Formula  Space group  Method  Result
FeVO₄H₂  P2₁/m  r²SCAN+U  mean atomic volume 8.8 A^3/atom
YSi₂N₃  P2₁/c  r²SCAN  mean atomic volume 12.8 A^3/atom
ordered MnHg₀.₅Cd₀.₅  I4/mmm  r²SCAN  magnetic moment per atom 0.00 μB per atom
OsBi₂YO₇  Amm2  r²SCAN  calculated density 8.86 g/cc; energy relative to competing phases 19 meV atom⁻¹; energy of cohesion 5.18 eV per atom